DFT results

crystal, system, method, remark, result
perovskite SrTiO3 with 4 Ca for Sr in 8 formula units, "one quasi-random cell, (001) film clamped to the lattice of SrMoO3, space group Pm", PBEsol, not checked against measurements; for one orientation of the dopants, computed electronic band gap 2.39 eV
"wurtzite AlN with Sc on 33.3% of the cation sites, with the dopants filling adjacent basal planes in turn", "stress-free, Al32Sc16N48 cell", PBEsol, the same calculation in HSE06 missed its lab check, computed electronic band gap (counting any defect levels) 3.11 eV
w-AlN:Gd with Gd at 8.33% of cation sites, "(0001) film at +1% biaxial strain, one quasi-random Al44Gd4N48 cell", HSE06 on r²SCAN+rVV10 geometries, this method missed its lab check; 4f levels left out, computed electronic band gap (counting any defect levels) 4.75 eV
perovskite cell of 4 SrTiO3 units with 1 of its titanium atoms replaced by zirconium, "(110) film at 0% biaxial strain, space group P1", HSE06 on r²SCAN+rVV10 geometries, not checked against measurements; for one orientation of the dopants, computed electronic band gap 3.85 eV
Gd-substituted polar orthorhombic ZrO2 with Gd on 6.25% of cation sites and 1.56% of the O sites vacant to compensate it, "(001) film at +2% biaxial strain, one quasi-random Zr30Gd2O63 cell, uniform polarization reversal through the tetragonal structure", HSE06 on r²SCAN+rVV10 geometries, "the tetragonal structure is no minimum here, so the path may pass by others; 4f levels left out", computed electronic band gap (at the transition state) 5.25 eV
monoclinic P21/c Hf0.5Zr0.5O2 doped with 6.25% Ce on the cation sites, "clamped to the polar phase's (111) plane at -1% biaxial strain, in its own lowest orientation, one quasi-random Hf15Zr15Ce2O64 cell", HSE06 on r²SCAN+rVV10 geometries, not checked against measurements; the monoclinic phase is strongly distorted, computed electronic band gap (counting any defect levels) 4.14 eV
rock salt AlN with Sc on 58.3% of the cation sites, "stress-free, one quasi-random Sc28Al20N48 cell", HSE06 on r²SCAN+rVV10 geometries, this method missed its lab check, computed electronic band gap (counting any defect levels) 1.76 eV
Te-doped tetragonal ZrO2 (P42/nmc) with 3.12% of the cation sites substituted, "stress-free, one quasi-random Zr31TeO64 cell", LDA, not checked against measurements, computed electronic band gap (counting any defect levels) 3.03 eV
Yb-substituted polar orthorhombic Hf0.5Zr0.5O2 with Yb on 6.25% of cation sites and 1.56% of the O sites vacant to compensate it, "stress-free, one quasi-random Hf15Zr15Yb2O63 cell", r²SCAN+rVV10, not checked against measurements; 4f levels left out, computed electronic band gap (counting any defect levels) 3.79 eV
antipolar Pbca-HfO2 with 6.25% of the host cations replaced by calcium and 6.25% by molybdenum, "stress-free, one quasi-random Hf28Ca2Mo2O64 cell", HSE06 on r²SCAN+rVV10 geometries, not checked against measurements, computed electronic band gap (counting any defect levels) 3.08 eV
"In/Ta co-substituted Pca2₁ Hf0.5Zr0.5O2 (In on 3.12% of cation sites, Ta on 3.12% of cation sites)", "stress-free, one quasi-random Hf15Zr15InTaO64 cell, uniform polarization reversal through the tetragonal structure", HSE06 on r²SCAN+rVV10 geometries, -, computed electronic band gap (at the transition state) 5.61 eV
monoclinic (P21/c) ZrO2 with Er on 6.25% of the cation sites and compensating vacancies on 1.56% of the O sites, "stress-free, one quasi-random Zr30Er2O63 cell", HSE06 on r²SCAN+rVV10 geometries, not checked against measurements; 4f levels left out, computed electronic band gap (counting any defect levels) 5.09 eV
Ta-doped t-ZrO2 (P42/nmc) with 12.5% of cation sites substituted and 3.12% of cation sites vacant for charge compensation, "stress-free, one quasi-random Zr27Ta4O64 cell", HSE06 on r²SCAN+rVV10 geometries, not checked against measurements, computed electronic band gap (counting any defect levels) 5.17 eV
"Ca/Nb co-substituted Pca2₁ ZrO2 (Ca on 3.12% of cation sites, Nb on 6.25% of cation sites)", "stress-free, one quasi-random Zr29Nb2CaO64 cell", r²SCAN, not checked against measurements, computed electronic band gap (counting any defect levels) 3.57 eV
Y-substituted polar orthorhombic Hf0.5Zr0.5O2 with Y on 6.25% of cation sites and 1.56% of the O sites vacant to compensate it, "(001) film at +1% biaxial strain, one quasi-random Hf15Zr15Y2O63 cell", HSE06 on r²SCAN+rVV10 geometries, not checked against measurements, computed electronic band gap (counting any defect levels) 4.89 eV
polar Pca2₁ phase of ZrO2 with 3.12 cat.% C, "stress-free, one quasi-random Zr31CO64 cell", HSE06 on r²SCAN+rVV10 geometries, not checked against measurements, computed electronic band gap (counting any defect levels) 5.23 eV
anatase polymorph of TiO2, "(100) film at -3% biaxial strain, space group Imma", LDA, not checked against measurements; its symmetry isn't settled, computed electronic band gap 2.06 eV
"h-BN-like Al0.67Sc0.33N with 16.7% La substitution on the cation sublattice, layers constrained to be planar", "clamped to the wurtzite phase's (0001) plane at -3% biaxial strain, one quasi-random Al24Sc16La8N48 cell", r²SCAN, the same calculation in HSE06 missed its lab check, computed electronic band gap (counting any defect levels) 2.11 eV
"O-substituted zinc blende Al0.67Sc0.33N, 6.25% on anion sites, with 2.08% of cation sites vacant to compensate", "stress-free, one quasi-random Al31Sc16N45O3 cell", PBEsol, the same calculation in HSE06 missed its lab check, computed electronic band gap (counting any defect levels) 1.92 eV
zinc blende GaN with Zn on 8.33% of the cation sites and Nb on 4.17% of the cation sites, "stress-free, one quasi-random Ga42Zn4Nb2N48 cell", HSE06 on r²SCAN+rVV10 geometries, this method missed its lab check, computed electronic band gap (counting any defect levels) 2.22 eV
w-GaN:Lu with Lu at 33.3% of cation sites, "(0001) film at -3% biaxial strain, one quasi-random Ga32Lu16N48 cell", r²SCAN, the same calculation in HSE06 missed its lab check, computed electronic band gap (counting any defect levels) 2.58 eV
wurtzite-type GaN doped with zinc on 2.08% of the cation sites and oxygen on 2.08% of the anion sites, "stress-free, one quasi-random Ga47ZnN47O cell, lowest unconstrained path found for polarization reversal in 48 formula units", HSE06 on r²SCAN+rVV10 geometries, -, computed electronic band gap (at the transition state) 2.98 eV
dual cation-doped m-Hf0.5Zr0.5O2 (P21/c) with Gd on 6.25% and Ge on 3.12% of cation sites and charge-compensating vacancies on 1.56% of O sites, "stress-free, one quasi-random Zr15Hf14Gd2GeO63 cell", r²SCAN+rVV10, not checked against measurements; 4f levels left out, computed electronic band gap (counting any defect levels) 4.21 eV
periodic (111) heterostructure of alternating SrTiO3 and SrZrO3 perovskite layers, "1 and 1 cation planes in turn, stress-free, space group P21/c", DD-PBE0 on r²SCAN+rVV10 geometries, not checked against measurements, computed electronic band gap 4.45 eV
wurtzite Ga0.75Sc0.25N with La on 4.17% of the cation sites, "stress-free, one quasi-random Ga34Sc12La2N48 cell, lowest unconstrained path found for polarization reversal in 48 formula units", HSE06 on r²SCAN+rVV10 geometries, -, computed electronic band gap (at the transition state) 3.18 eV
"AlN in the flat-layer P6_3/mmc-type hexagonal structure (planarity imposed), with Mg on 12.5% and Hf on 12.5% of cation sites", "stress-free, one quasi-random Al36Mg6Hf6N48 cell", HSE06 on r²SCAN+rVV10 geometries, this method missed its lab check, computed electronic band gap (counting any defect levels) 2.98 eV
monoclinic (P21/c) HfO2, "clamped to the polar phase's (001) plane at +1% biaxial strain, in its own lowest orientation", LDA, not checked against measurements, computed electronic band gap 4.00 eV
anatase (TiO2)_8 containing 3 substitutional Te at Ti positions, "one quasi-random cell, stress-free, space group P1", r²SCAN+rVV10, not checked against measurements; the anatase cell is partly reconstructed, computed electronic band gap 2.82 eV
ilmenite PbZrO3, "stress-free, space group R-3", HSE06 on r²SCAN+rVV10 geometries, not checked against measurements; the ilmenite-type cell's phonons weren't tested, computed electronic band gap 3.96 eV
w-GaN:Gd with Gd at 33.3% of cation sites, "(0001) film at -1% biaxial strain, one quasi-random Ga32Gd16N48 cell", HSE06 on r²SCAN+rVV10 geometries, this method missed its lab check; 4f levels left out, computed electronic band gap (counting any defect levels) 2.93 eV
rutile-phase TiO2 containing 1 Ba in place of Ti and 1 vacant O site per 8 formula units, "lowest arrangement found, stress-free, space group Cm", DD-PBE0 on r²SCAN+rVV10 geometries, not checked against measurements; the rutile cell is partly reconstructed, computed electronic band gap 4.22 eV
antipolar Pbca-HfO2 with 3.12% of the host cations replaced by aluminum and 3.12% by niobium, "stress-free, one quasi-random Hf30AlNbO64 cell", PBEsol, not checked against measurements, computed electronic band gap (counting any defect levels) 3.16 eV